DFT results

rhombohedral Bi₃SbTe₆ (R3̄m), tin substitutional on tellurium (Sn_Te), an ordered alloy, on the 6c site with 3 Bi neighbours at a mean 3.07 Å by HSE06 (remark: a charge may not be stable; a further charge may be stable; this method missed its lab check) => most positive thermodynamically stable charge state 4 e
a shorted capacitor of polar (Pca21) Hf0.5Zr0.5O2 (001) between O-ended RuO2(100) electrodes, 8 cation planes thick, ordered alloy, rutile RuO2 strained to fit the film, abrupt single-domain model, polarization counted from cubic fluorite, with 1 O added for each outermost cation at its top interface by LDA on r2SCAN+rVV10 geometries (remark: not checked against measurements; carriers spilled into the film in r2SCAN+rVV10, so barriers and fields reflect a pinned band edge, not the interface; sensitive to spin) => change in mean electron barrier of both interfaces on polarization reversal (Pup − P_down) 1.29 eV
Hf₀.₅Zr₀.₅O₂ (polar orthorhombic Pca2₁) doped with Zn on 3.12% of the cation sublattice and charge-balanced by vacancies on 1.56% of O sites, (111) film at -2% biaxial strain, one quasi-random Zr16Hf15ZnO63 cell, uniform polarization reversal with the polar and spacer layers swapping roles by HSE06 on r2SCAN+rVV10 geometries (remark: not checked against measurements) => ferroelectric switching barrier 38.8 meV per formula unit
amorphous indium-zinc oxide (1:2 In:Zn), O atom (bonded to 2 In and 2 Zn at 1.99 to 2.16 Å) (the higher in coupling of 2 such), defect-free, quenched sample 3 by HSE06 on r2SCAN geometries (remark: such values missed their lab check; a learned potential made the glass) => ¹⁷O quadrupole coupling C_Q (eQV_zz/h) 2.60 MHz
initially bare monoclinic WO3(001), after adsorbing 0.9 HBr per nm², 1.08 nm² cell by HSE06//r2SCAN+rVV10 => energy of the highest occupied electronic state in the slab's upper half, with the vacuum level at zero -8.11 eV, vacuum-referenced CBM projected on the upper half of the slab -6.66 eV
CH₃CH₂CH on the Mo/Si-terminated (110) surface of tetragonal MoSi₂ by RPBE//rev-vdW-DF2 (remark: the same calculation in rev-vdW-DF2 missed its lab check) => formation energy with CH₄(g) and H₂(g) as reference states 2.76 eV
aqueous oxidation of the Si-Si bond of Si(OH)3-SiH2CH3 (a cluster model of carbon-doped silicon) by peracetic acid, 3 further explicit waters, etchant at 1 mol/L, multistep oxidation by ωB97M-V/SMD//B3LYP-D4 (remark: this method missed its lab check) => Gibbs free energy of association of the separated reactants into the reactant complex at 25 °C 22.8 kJ mol⁻¹, G(TS1) − G(separated reactants) for Si–O bond formation with H transfer at 25 °C 71.6 kJ mol⁻¹, ΔG for forming the first intermediate, an adduct, from the separate reactants at 25 °C 65.8 kJ mol⁻¹, second-intermediate free energy referenced to the free reactants (adduct, 25 °C) 46.2 kJ mol⁻¹, free-energy level of the third transition state relative to the separated reactants, Si-O bond making with Si-Si and O-O scission and H transfer, 25 °C 73.8 kJ mol⁻¹, Gibbs free energy change from the separated reactants to the product complex at 25 °C -551.5 kJ mol⁻¹
aqueous oxidation of the Si-Ge bond of SiH-Ge at a corner of a ten-atom cage cut from silicon and capped with H, as on a (111) face, with Si elsewhere (a cluster model of SiGe) by peracetic acid, 3 further explicit waters, etchant at 1 mol/L, one-step oxidation by ωB97M-V/C-PCM//B3LYP-D4 (remark: this method missed its lab check; ωB97M-V's barriers for Ge and SiGe are far above those from measured etch rates) => Gibbs energy of activation at 25 °C taken as the largest increase from the reactants or any preceding minimum 141.7 kJ mol⁻¹, log10 of the per-bond transition state theory rate in s⁻¹ at 25 °C in 1 M etchant -12.0
amorphous phase of In-Ga-Zn-O with 1:3:6 cation stoichiometry, H atom (of a hydroxyl; nearest O at 0.976 and 1.76 Å; its O has Zn at 1.95 Å (which has 3 O), Zn at 2.00 Å (4 O), Zn at 2.22 Å (5 O)) at interstitial H (charge -1; as a hydroxyl; nearest metals Zn at 2.4 Å, Ga at 2.4 Å, Zn at 2.5 Å, Zn at 2.6 Å and Ga at 2.6 Å) by HSE06 on r2SCAN geometries (remark: such values missed their lab check, which had only other elements; a learned potential made the glass; metals trap two of the electrons, and in HSE06 such forms are almost never as stable as charge +1; includes a lasting rearrangement of the glass) => quadrupolar coupling C_Q(²H) 0.252 MHz, asymmetry parameter η of the electric field gradient tensor 0.02
dried amorphous SiO2, with strained, exposed Si and 1.4 free OH per nm², reaction O-H* + SiH3(NiPr2) → O-SiH3* + HNiPr2 (first ligand exchange), 1.45 nm² cell by transition-state theory on rev-vdW-DF2//r2SCAN+rVV10 (remark: r2SCAN+rVV10 missed its lab check on barriers; a more strongly bound state lies off this path; may bind too strongly, as part of the slab is held; one patch of a glass that a learned potential made; the gas binds more strongly elsewhere, from where a barrier would be higher) => base-10 log of the elementary-step rate constant, in s⁻¹, from the adsorbed initial state at 100 °C 9.2, base-10 log of the elementary-step rate constant, in s⁻¹, from the adsorbed initial state at 200 °C 9.8, base-10 log of the elementary-step rate constant, in s⁻¹, from the adsorbed initial state at 300 °C 10.2, base-10 log of the elementary-step rate constant, in s⁻¹, from the adsorbed initial state at 400 °C 10.5
amorphous In-Ga-Zn oxide (In:Ga:Zn = 10:1:1), In atom (bonded to 5 O; 3.15 Å from the defect) at interstitial H (charge +1; as a hydroxyl; nearest metals In at 2.4 Å, In at 2.6 Å, In at 2.7 Å, In at 2.8 Å and In at 3.1 Å) by r2SCAN (remark: not checked against measurements; a learned potential made the glass; without the cell's charged background, about 0.2 eV higher per unit of positive charge; with the core hole its sign may differ) => In 1s binding energy shift in the initial-state approximation, relative to the In mean in the pristine film 0.46 eV, ΔEB(In 1s, initial state) with respect to the same site in the defect-free cell 0.12 eV
Si, copper-germanium pair (Cuᵢ–Ge_Si), charge 0, spin 1/2, about C2v symmetry, nucleus: Si with 4 Si at 2.36 to 2.39 Å and 1 Cu at 2.71 Å, 2.71 Å from the atom with the most spin by r2SCAN on HSE06 geometries (remark: probably depends on the cell's size; the isotropic part lacks core polarization) => ²⁹Si Fermi contact term -24.0 MHz, anisotropic ²⁹Si hyperfine constant b (A∥ = a + 2b) -0.35 MHz
Si(OH)₃-Ge(SiH₃)₃ + CH3C(O)OOH reaction in water (Si-Ge bond oxidation, cluster model of SiGe), 3 further explicit waters, etchant at 1 mol/L, multistep oxidation by ωB97M-V/C-PCM//B3LYP-D4 (remark: this method missed its lab check; ωB97M-V's barriers for Ge and SiGe are far above those from measured etch rates) => Gibbs energy of activation at 25 °C taken as the largest increase from the reactants or any preceding minimum 80.8 kJ mol⁻¹, log10 of the per-bond transition state theory rate in s⁻¹ at 25 °C in 1 M etchant -1.4
(111)-oriented BaF₂ surface, reaction BaI* + F* + HI(g) → BaI2* + HF(g) at a top Ba atom (originally bonded to 7 F), 1.48 nm² cell by ωB97M-V//r2SCAN+rVV10 (remark: not checked against measurements; a state may be metastable) => ligand-uptake reaction energy -0.24 eV
uncovered alpha-MoO₃(010) surface, recoil ejection of O from the surface, kick along the outward normal to the O atom, which has 2 O-Mo bonds to the surface and lies 1.95 Å below the highest atom, 1.29 nm² cell at 0 K, one trajectory after a recoil of 10.34 eV by r2SCAN molecular dynamics => change in potential energy ΔU at t = 61.06 fs 7.83 eV, change in potential energy ΔU at t = 82.06 fs 6.94 eV, change in potential energy ΔU at t = 105.27 fs 8.09 eV, change in potential energy ΔU at t = 125.55 fs 7.91 eV, change in potential energy ΔU at t = 149.55 fs 7.92 eV
β-Ga₂O₃, manganese substitutional on gallium (Mn_Ga), octahedral Ga site, charge +1, 3 unpaired electrons, no free-carrier scattering, 1e20 defects/cm³, averaged over directions by PBEsol (partly with r2SCAN force constants) + T-matrix and Boltzmann transport (remark: the same calculation in r2SCAN missed its lab check on dopants that give free carriers; the defect's scattering is probably a little low; leaves out scattering by the defect's spin or reorientation) => κ_lat at 300 K with the defect modeled as a pure force-constant perturbation 16.2 W/m·K
C* on Rh(100) by optB88-vdW//rev-vdW-DF2 (remark: the same calculation in rev-vdW-DF2 missed its lab check) => formation energy with CH₄(g) and H₂(g) as reference states 0.75 eV
GaAs (gallium arsenide), sodium substitutional on gallium (Na_Ga), net spin 0 μB at charge 0 and 1 μB at charge -1 by HSE06 (remark: the spin is unsure; may be a broken-symmetry spin state; such energies were too low in their lab check) => Eem for electron capture at q = 0 (vertical, if radiative) 0.93 eV, vertical photoionisation energy for hole release from charge state 0 0.42 eV
cristobalite-like GeSe2 (I-42d), I on Se's site by r2SCAN+rVV10 with HSE06 band edges (remark: a further charge may be stable; this method missed its lab check) => most positive thermodynamically stable charge state 1 e, lowest charge state that is stable -1 e
bare, unpassivated (1̄11) surface of the monoclinic polymorph of HfO₂, F atom (in C4F5; bonded to C; F-C 1.38 Å; one of 2 alike) of reacted hexafluorobutadiene (split into C4F5 (on Hf and O) and F (on Hf)), coverage 0.76 per nm² by PBEsol ΔSCF on r2SCAN+rVV10 geometries (remark: not checked against measurements; other products may be lower) => shift in F 1s binding energy relative to F–C in gaseous C₄F₆ at 1.31 Å bond length -2.76 eV
hydroxyl-terminated α-Al₂O₃(0001) at a bridging OH coverage of 15.3 nm⁻², C atom (in C4FeO4; bonded to O and Fe; C-O 1.15 Å, C-Fe 1.79 Å; one of 2 alike) of the adsorbed product of the step Fe(CO)5 → Fe(CO)4* + CO, coverage 0.73 per nm² by HSE06 ΔSCF on r2SCAN+rVV10 geometries (remark: its lab check passed, but had no case like this; the product may have lower forms; less sure, as electrons probably drifted into a level that the hole pulls down) => C 1s core-level binding energy (CLBE, from the surface's pre-adsorption vacuum level, aligned to one measured peak) 292.23 eV
a single Y adatom on Pt(111) by r2SCAN+rVV10 (remark: the program warned about an electronic state) => shortest distance to an Pt atom at the most stable adsorption site 2.61 Å, vertical distance above the outermost atom of the clean surface, at the minimum-energy site 2.04 Å, net Bader charge at the lowest-energy adsorption site 1.68 e, absolute Hirshfeld spin moment of the adatom at its most stable site 0.00 Bohr magnetons, ΔE_hcp-fcc -0.090 eV
polar orthorhombic (Pca21) HfO2 with Er on 6.25% of the cation sites and compensating vacancies on 1.56% of the O sites, (001) film at 0% biaxial strain, one quasi-random Hf30Er2O63 cell, uniform polarization reversal with oxygen crossing the cation planes, through Pbcm by r2SCAN (remark: not checked against measurements) => ferroelectric switching barrier 179.0 meV per formula unit, reaction energy of polarization switching, E_final − E_initial, without dopant rearrangement 3.0 meV per formula unit, spontaneous polarisation along c, taken as half the switched charge 68.5 μC/cm²
amorphous indium-zinc oxide (1:3 In:Zn), O atom (bonded to 4 Zn; 2.90 Å from the defect) at an O vacancy holding one H (charge +1; as H on metal; the missing O was bonded to 1 In and 3 Zn; nearest metals Zn at 1.7 Å, Zn at 2.2 Å, In at 2.2 Å, Zn at 2.5 Å and Zn at 3.2 Å) by LAK on r2SCAN geometries (remark: such values missed their lab check; a learned potential made the glass) => ¹⁷O quadrupole coupling C_Q (eQV_zz/h) -2.64 MHz
Hf₀.₂₅Zr₀.₇₅O₂ (polar orthorhombic Pca2₁) doped with Sc on 12.5% of the cation sublattice and charge-balanced by vacancies on 3.12% of O sites, stress-free, one quasi-random Zr21Hf7Sc4O62 cell, single domain, axis 1 the long one and 3 along the polarization as counted from fluorite by HSE06 (remark: not checked against measurements; the polar phase is strongly distorted; functionals disagree widely) => piezoelectric modulus d33 0.1 pm/V, effective d33,f of a film clamped by its substrate, along c -0.83 pm/V
N on Si's site with added H near the interface of HfO2 on Si(001), 1.8 Å into the Si from interface 1, the upper (001) face of Si against HfO2 by HSE06 (remark: one site in one model; the passivant doesn't stay bonded at the defect; this method missed its lab check) => isotropic hyperfine coupling constant A_iso of the 29Si nucleus with the most spin density, charge state -1 -243.8 MHz
amorphous indium-zinc oxide (1:5 In:Zn), O atom (bonded to 4 Zn; 2.73 Å from the defect) at an O vacancy holding two H (charge 0; as two H on metals; the missing O was bonded to 4 Zn; nearest metals Zn at 1.7 Å, Zn at 2.0 Å, Zn at 2.1 Å, Zn at 2.6 Å and In at 3.1 Å) by HSE06 on r2SCAN geometries (remark: such values missed their lab check; a learned potential made the glass) => ¹⁷O quadrupole coupling C_Q (eQV_zz/h) 4.55 MHz
the reaction CH3CC* → CH2CC* + H* on Si-terminated Mo5Si3(110) by rev-vdW-DF2 (remark: not checked against measurements) => energy change of the surface reaction, each species adsorbed on its own 0.34 eV
4H-CSi, fluorine-vacancy pair (Fᵢ–v_Si), on the hexagonal site of Si, net spin 1 μB at charge 0 and 2 μB at charge -1 by HSE06 (remark: the spin is unsure; may be a broken-symmetry spin state) => mass-weighted lattice relaxation ΔQ between the 0 and -1 charge states 1.09 amu^½ Å, peak atomic displacement for the 0/-1 charge-state pair 0.18 Å
Ca and Zr co-doped wurtzite AlN (8.33% and 8.33% of cation sites, respectively), (0001) film at +1% biaxial strain, one quasi-random Al40Ca4Zr4N48 cell, uniform polarization reversal through the layered hexagonal structure by r2SCAN (remark: not checked against measurements) => ferroelectric switching barrier 304.1 meV per formula unit, reaction energy of polarization switching, E_final − E_initial, without dopant rearrangement 13.2 meV per formula unit, spontaneous polarisation along c, taken as half the switched charge 116.7 μC/cm²
pristine MgO(100), C atom (in a molecule with no bond to the surface; bonded to 3 H and Si; one of 6 alike) of intact adsorbed SiMe3(NHSiMe3), coverage 0.71 per nm² by PBEsol ΔSCF on r2SCAN+rVV10 geometries (remark: its lab check passed, but had no case like this) => C 1s core-level binding energy (CLBE, from the surface's pre-adsorption vacuum level, aligned to one measured peak) 288.81 eV
Hf₀.₅Zr₀.₅O₂ in the polar orthorhombic Pca2_1 structure doped with Si at 3.12% of cation sites and containing uncompensated O vacancies at 3.12% of O sites, stress-free, one quasi-random Zr16Hf15SiO62 cell, uniform polarization reversal through the tetragonal structure by r2SCAN+rVV10 (remark: not checked against measurements) => ferroelectric switching barrier 39.5 meV per formula unit, reaction energy of polarization switching, E_final − E_initial, without dopant rearrangement 18.4 meV per formula unit, spontaneous polarisation along c, taken as half the switched charge 51.5 μC/cm²